Simulation summary

When the (001) surface plane of NiAl2 (#71) (t_film = 16.0 Å) is calculated with PW91, the N(E) within ~0.2 eV of EF is 0.477 states/eV per atom. We ran DFT-r2SCAN on the (11-20) surface plane of millerite (nickel(II) sulfide) (t_film = 18.8 Å) and found that its N(E) within ~0.2 eV of EF is 0.386 states/eV per atom.